WC run on Co3Cu3Sn2 in Amm2 finished: density of states within about 0.2 eV of the Fermi energy = 0.912 states/eV per atom, degree of spin polarisation around EF = -35.17 %, largest on-site spin moment = 0.883 μB
N12 run on Rb3FeH6 in Fm-3m finished: magnetic moment per atom = 0.10 μB/atom